formula & symmetry & case & theory & result \\
\hline
hexagonal Sc$_{5}$Ge$_{3}$ & P6$_{3}$/mcm & point defect Ru$_\text{Ge}$, 1 out of 12 & DFT (r2SCAN) & lattice constant a 7.917 Å; lattice constant c 5.896 Å; mean distance from the doped site to its 11 nearest neighbours 2.916 Å; change in volume per atom -0.269 % \\
KCu2NbSe4 & Pm & - & hybrid DFT (HSE06) & lattice constant a 5.734 Å; lattice constant b 7.832 Å; lattice constant c 10.06 Å \\
rhombohedral Y$_{8}$Sb$_{3}$Te$_{4}$S & R$\bar{3}$m & - & DFT (r2SCAN) & lattice constant a 8.619 Å; lattice constant c 21.33 Å \\
rock-salt AgCl & - & point defect Te$_\text{Cl}$, with 3.7% tellurium & DFT-PBEsol & lattice constant a 5.464 Å; mean distance from the doped site to its 6 nearest neighbours 2.763 Å; change in volume per atom 0.912 % \\
rhombohedral Si$_{3}$C & R3 & - & DFT (r2SCAN) & lattice constant a 5.965 Å; lattice constant c 17.17 Å \\
L12 Cu$_{3}$Au & Pm$\bar{3}$m & point defect Hf$_\text{Cu}$, 1 out of 24 & DFT (r2SCAN) & lattice constant a 3.765 Å; mean distance from the doped site to its 12 nearest neighbours 2.724 Å; change in volume per atom 2.558 % \\
Au4InBiSb2 & I4/mmm & - & DFT (r2SCAN) & lattice constant a 5.750 Å; lattice constant c 11.45 Å \\
orthorhombic NbTa$_{4}$TiC$_{6}$ & Pmm2 & point defect Sn$_\text{Nb}$, 1 out of 4 & DFT (r2SCAN) & lattice constant a 3.149 Å; lattice constant b 4.462 Å; lattice constant c 9.447 Å; mean distance from the doped site to its 6 nearest neighbours 2.258 Å; change in volume per atom 0.728 % \\
tetragonal Sn$_{3}$In & I4/mmm & point defect Cd$_\text{In}$, 1 out of 9 & DFT (r2SCAN) & lattice constant a 4.684 Å; lattice constant c 9.867 Å; mean distance from the doped site to its 12 nearest neighbours 3.326 Å; change in volume per atom -0.384 % \\
fcc Fe & - & point defect Ge$_\text{Fe}$, 1 out of 27 & DFT (r2SCAN) & lattice constant a 3.646 Å; mean distance from the doped site to its 12 nearest neighbours 2.571 Å; change in volume per atom -0.577 % \\
CsC2O2 & C2/m & N substituting for C, 1 in 16 & DFT (r2SCAN) & lattice constant a 11.14 Å; lattice constant b 7.000 Å; lattice constant c 4.836 Å; mean distance from the doped site to its nearest neighbour 1.317 Å; change in volume per atom -0.079 % \\
trigonal Co$_{7}$Rh$_{2}$Ir$_{5}$ & P3m1 & - & DFT (r2SCAN) & lattice constant a 2.661 Å; lattice constant c 29.20 Å \\
Cd3Zn3Se2Te4 & P3m1 & Hg substituting for Cd (site 1 of 3), 1 in 12 & DFT (r2SCAN) & lattice constant a 4.364 Å; lattice constant c 21.69 Å; mean distance from the doped site to its 4 nearest neighbours 2.759 Å; change in volume per atom 0.065 % \\
orthorhombic ordered Sn$_{0.125}$Ge$_{0.25}$Si$_{0.625}$ & Amm2 & - & DFT (r2SCAN) & lattice constant a 3.973 Å; lattice constant b 7.993 Å; lattice constant c 11.28 Å \\
monoclinic GaIn$_{2}$Se$_{3}$ & C2/m & - & r2SCAN+D3(BJ) & lattice constant a 11.22 Å; lattice constant b 3.970 Å; lattice constant c 14.90 Å \\
orthorhombic Fe$_{2}$CaSi$_{2}$ & Fmmm & - & DFT-PBEsol & lattice constant a 5.489 Å; lattice constant b 5.490 Å; lattice constant c 9.850 Å; density 4.654 g/cm³; mean distance to the nearest neighbour 2.416 Å; mean distance from Ca to its 16 nearest neighbours 3.087 Å \\